BaBi intermetallic (space group P-62m, No. 189) | PET-OMat-S (machine-learned potential) | volume 47 Å³/atom
strontium calcium sulfide (SrCa<sub>3</sub>S<sub>4</sub>) (space group P4/mmm, No. 123), +1.5% strain applied along the [110] axis | PET-OMat-S (machine-learned potential) | lowest optical phonon at the zone centre (negative if imaginary) 72.75 cm⁻¹